Calculations on AgMg$_{2}$AlS$_{4}$ (I$\bar{4}$) with HSE yield a theoretical band gap of 3.46 eV. Calculations on Pd$_{3}$Pb$_{2}$S$_{2}$ (Imma) with r²SCAN yield a theoretical band gap of 0.00 eV. With HSE06+D3, we obtain for PI$_{3}$ (P2$_{1}$3) a theoretical band gap of 2.75 eV. Calculations on Cs2AgAuS2 (C2/m) with r²SCAN+rVV10 yield a theoretical band gap of 2.19 eV.